First-principles data

Calculations on tetragonal Rh4Ga2Al3 (I4/mmm, tetragonal) with DFT-r2SCAN yield an E_f of -0.89 eV/atom.

With r²SCANh, we obtain for triclinic BiCu15MgZn8Ge7S32 (P1, triclinic) (no spin) an E_f of -0.61 eV/atom.

With DFT-r2SCAN, we obtain for rhombohedral BeB12H12 (R-3, rhombohedral) an E_f of -0.21 eV/atom.

Calculations on T′-lanthanum cuprate with DFT-r2SCAN yield an E_f of -2.87 eV/atom.

With DFT-r2SCAN, we obtain for monoclinic Ba2Ac2Si2O9 (P21/c, monoclinic) an E_f of -3.40 eV/atom.

With DFT-r2SCAN, we obtain for CdOsO4 (Cmmm) an E_f of -1.14 eV/atom.

Calculations on triclinic V6CN (P-1, triclinic) with DFT-r2SCAN yield an E_f of -0.59 eV/atom.

Calculations on trigonal La4Ir9B2 (P-3m1, trigonal) with r²SCAN+rVV10 yield an E_f of -0.74 eV/atom.

Calculations on Be4Si3BC3N (P63mc) with DFT-r2SCAN yield an E_f of -0.37 eV/atom.

Calculations on monoclinic CsAgHfTe2S (P21/m, monoclinic) with r²SCAN+rVV10 yield an E_f of -1.14 eV/atom.

Calculations on rhombohedral K2La5In2Te6 (R-3m, rhombohedral) with r²SCAN+rVV10 yield an E_f of -1.50 eV/atom.

With DFT-r2SCAN, we obtain for monoclinic Ti7CuAl4 (Pm, monoclinic) an E_f of -0.29 eV/atom.

With r²SCAN+rVV10, we obtain for monoclinic AuP5O13 (Cc, monoclinic) an E_f of -1.98 eV/atom.

With DFT-r2SCAN, we obtain for orthorhombic MgNiCu (Imma, orthorhombic) an E_f of -0.13 eV/atom.

Calculations on orthorhombic VMoO5 (vanadyl molybdate) (Pnma, orthorhombic) with r²SCANh yield an E_f of -2.28 eV/atom.

With DFT-r2SCAN, we obtain for trigonal AlSi10C12P (P3, trigonal) an E_f of -0.27 eV/atom.